First-principles data

hexagonal ordered Hg₀.₅Zn₀.₅S in P6₃mc, at 3 GPa / DFT (PBE) / volume 22.3 Å³ per atom